Calculated properties

| compound | symmetry | theory | formation energy [eV/atom] | measured |
|---|---|---|---|---|
| C12H18Au2CuN6 | P21 | r²SCAN+rVV10 | -0.01 | - |
| KTlCdBr4 | P21/m | r²SCAN+rVV10 | -1.25 | - |
| CuKP2Se5 | P2_1/c, No. 14 | r²SCAN+rVV10 | -0.44 | - |
| hafnium nickel phosphide HfNi5P | P4/mmm, No. 123 | DFT (r2SCAN) | -0.50 | - |
| BBiY3 | Pm-3m, No. 221 | r²SCAN+rVV10 | -0.60 | - |
| KIn(C2O4)2·4H2O | I41/a | r²SCAN+rVV10 | -1.30 | - |
| Sc-Co-Ni compound Sc2CoNi2 | Immm, No. 71 | DFT (r2SCAN) | -0.34 | - |
| Mg-Bi compound Mg3Bi2 | R-3c, No. 167 | r²SCAN+rVV10 | -0.27 | Mg3Bi2 (P-3m1): formation enthalpy = -30.3 kcal/mol, or -0.263 eV/atom (298 K) |
| holmium cobalt silicide HoCo2Si2 | I4/mmm, No. 139 | DFT (r2SCAN) | -0.78 | - |
| strontium palladium arsenide Sr2Pd6As3 | P-62m, No. 189 | DFT (r2SCAN) | -0.76 | - |
| cesium uranium selenide CsUSe3 | Pm-3m, No. 221 | r²SCAN+rVV10 | -1.48 | - |
| Pd-Cu-Al compound Pd3CuAl2 | P4/mmm, No. 123 | DFT (r2SCAN) | -0.71 | - |
| Zr2Fe5B4 | Fmmm | DFT (r2SCAN) | -0.33 | - |
| Ag3Cl2F6Pu | C2/m, No. 12 | r²SCAN+U | -2.07 | - |
| CaReF6 | R-3 | DFT (r2SCAN) | -3.06 | - |
| WGa4 | Im-3m | DFT (r2SCAN) | -0.09 | - |
| Ca2MgPt3Ge4 | P-4m2 | DFT (r2SCAN) | -0.76 | - |
| calcium yttrium selenide CaY4Se5 | R-3m, No. 166 | DFT (r2SCAN) | -2.07 | - |
| Sc-Co-Sn compound Sc4Co2Sn5 | P2/m, No. 10 | DFT (r2SCAN) | -0.45 | - |
| AlCa6Cr3O24Si6 | C2/c, No. 15 | r²SCAN+U | -3.21 | - |
| Ti-Pd-Au compound TiPd2Au | P4/mmm, No. 123 | DFT (r2SCAN) | -0.52 | - |
| VRh6Sb | P4/mmm | DFT (r2SCAN) | -0.36 | - |
| Pt-Cu-Zn compound Pt4CuZn | P4/mmm, No. 123 | DFT (r2SCAN) | -0.27 | - |
| manganese copper germanide Mn10CuGe5 | I422, No. 97 | DFT (r2SCAN) | -0.16 | - |
| Al8O14Si | Pmc2_1, No. 26 | DFT (r2SCAN) | -3.17 | - |
| CuAsO4 | C2/m | r²SCAN+rVV10 | -0.98 | - |
| Y-Rh-Zn-In compound Y2Rh5Zn2In | P4/mbm, No. 127 | DFT (r2SCAN) | -0.66 | - |
| Ba8Ge2P | C2/m | DFT (r2SCAN) | -0.56 | - |
| Co-Ni-Ir compound Co2Ni3Ir | C2/m, No. 12 | DFT (r2SCAN) | 0.03 | - |
| HfNi15Si4 | P4/mmm | DFT (r2SCAN) | -0.43 | - |
| Pb4CdTe5 | I4/mmm | r²SCAN+rVV10 | -0.46 | - |
| strontium aluminum silicide SrAlSi | P-6m2, No. 187 | DFT (r2SCAN) | -0.46 | - |